crystal, symmetry, system, method, result, lab value
ordered Cs0.5Na0.5Au(110) surface, P4/mmm, thickness t = 11.1 Å, GGA-PBE, mean nearest-neighbour distance 3.170 Å; film thickness (nucleus to nucleus) 9.211 Å; shortest nearest-neighbor distance 2.940 Å, -
CoRuSi4, Pmmn, -, MACE-MPA-0 (machine-learned potential), mean atomic volume 14.0 Å³ per atom, -
tetradymite-type Bi2Se2Te, -, "two-dimensional crystal, 1L nanosheet", PET-OMAD-S+D3(BJ) (machine-learned potential), cleavage energy 0.67 J/m², -
LaNiSi2, Cmcm, -, PET-OMat-S (machine-learned potential), mean atomic volume 18.0 Å³ per atom, -
BaSb2O6, P-31m, -, GGA-PBEsol, calculated E_g^dir 2.957 eV, -
NiCdSn2(10-10) surface, P-3m1, thickness t = 3.7 Å, vdW-DF2, electronic density of states near the Fermi level (within about 0.2 eV) 1.135 states/eV per atom, -
ordered W0.6Mo0.4(010) surface, Fmmm, thickness t = 4.5 Å, GGA-PBEsol, vacuum work function 4.35 eV, -
wurtzite CdTe, P63mc, "(11-20) surface, 11.7 Å film", r²SCAN, ionization potential 5.63 eV, CdTe (F-43m): ionisation energy 5.7 eV
Ta6C2N, P312, -, GGA-PBEsol, electronic density of states near the Fermi level (within about 0.4 eV) 0.331 states/eV per atom, -
KNi2Se2(100) surface, I4/mmm, thickness t = 3.9 Å, GGA-PBEsol, vacuum work function 4.40 eV, -
MoReS2Te2, Imm2, -, TPSS, electronic density of states near the Fermi level (within about 0.4 eV) 0.420 states/eV per atom, -
hcp Cu, P63/mmc, "(0001) surface, 12.5 Å film", DFT-LDA, electronic density of states near the Fermi level (within about 0.2 eV) 0.313 states/eV per atom, -
CaMg2Bi2(0001) surface, P-3m1, thickness t = 15.2 Å, PET-OMat-S+D3(BJ) (machine-learned potential), surface energy σ 0.70 J/m², -
ScInO3, P63/mmc, -, r²SCAN, calculated largest spacing between adjacent energy levels near the Fermi level 2.956 eV; calculated HOMO-LUMO energy gap ΔE_HL 2.956 eV, -
Li2Ag5(100) surface, C2/m, thickness t = 14.6 Å, GGA-PBEsol, electronic density of states near the Fermi level (within about 0.2 eV) 0.263 states/eV per atom, -
CrFeSb2, P-3m1, "(10-10) surface, 6.8 Å film", PET-OMat-S (machine-learned potential), surface energy σ 1.02 J/m², -